Crystal, Symmetry, Theory, Result
Ge3Te2Se, "C2/m, No. 12", r2SCAN with spin–orbit coupling, VB spin splitting 0.00 meV; VB spin-splitting coefficient α 0.00 eV Å; SOC-induced conduction-band spin splitting 0.00 meV; CB spin-splitting coefficient α 0.00 eV Å
ZrRh, "Pnma, No. 62", r²SCAN, free-carrier plasma energy without interband screening 3.15 eV; lowest bare plasma energy over all polarisations 2.80 eV; energy of the lowest plasmon mode 12.93 eV; absorptance averaged over the solar spectrum in the opaque limit 45 %; luminous transmittance of a 10 nm thick film 22 %; hyperbolic bandwidth 0.00 eV
C16H11Cl2NO4, "P-1, No. 2", r2SCAN+rVV10, mean atomic volume 11 Å^3/atom
Ba2Pd6AlP, "R-3m, No. 166", r²SCAN, 3p-projected electron count per P site in the occupied bands 3.9; centroid of the occupied P 3p PDOS (EF = 0) -3.79 eV
ScCu5Zn7, "Imm2, No. 44", r²SCAN, ε′(633 nm) -16; dielectric loss factor ε″ at 633 nm wavelength 13
La5Cu4AuAl15, I4mm, r²SCAN, CIELAB lightness 81; CIELAB a* 0.00; color parameter b* 2; C*ab 2
LaCrAsO, P4/nmm, r²SCAN, 400–700 nm absorption cross section per volume of a sphere in water in the small-particle limit 8.9 μm²/μm³; 700–1350 nm absorption cross section per volume of a sphere in water in the small-particle limit 11 μm²/μm³
NbOICl2, "C2, No. 5", r2SCAN+rVV10, effective mass of electrons 6.10 m_e
C5H10N2O8Zn, "P-1, No. 2", r2SCAN+rVV10 shifted to the HSE06 gap, refractive index n at 23° from [010] (λ = 589 nm) 1.47; n at 589 nm along the indicatrix axis 46° from the crystallographic c axis 1.74; n at 589 nm along the indicatrix axis 45° from the crystallographic c axis 1.77
Cs3AuBrF, P21/m, r2SCAN+rVV10, avg. Bader charge (Cs) 0.83 e; avg. Bader charge (Au) -0.79 e; avg. Bader charge (Br) -0.83 e; avg. Bader charge (F) -0.87 e
Ta3Cr3C, "Fd-3m, No. 227", r²SCAN, ⟨V_Bader⟩(Ta) 14.4 Å³; ⟨V_Bader⟩(Cr) 13.2 Å³; ⟨V_Bader⟩(C) 11.0 Å³
VSeCl, "C2/m, No. 12", r2SCAN+rVV10 shifted to the HSE06 gap, "refractive index for 589 nm light polarised parallel to the b-axis 2.42; n (λ = 589 nm, E at 9° to a) 2.45; refractive index at 589 nm nearly normal to the ab plane 3.58"
KTlI2, "R-3m, No. 166", r2SCAN+rVV10, energy offset between the first and second valence bands 0.64 eV
α-cristobalite GeO2, -, r²SCAN, Vzz at the Ge nucleus -2.08 ×10²¹ V/m²; asymmetry parameter of the electric field gradient at Ge 0.14; magnitude of the Ge quadrupole coupling constant 9.83 MHz; highest Ge NQR frequency 1.64 MHz; Vzz at the O nucleus 12.2 ×10²¹ V/m²; asymmetry parameter of the electric field gradient at O 0.58
RbBe2CrF8, "R-3, No. 148", r2SCAN+U, heat of formation -3.3 eV per atom
RbICl6, "C2/c, No. 15", r2SCAN+rVV10, effective mass of electrons 2.10 m_e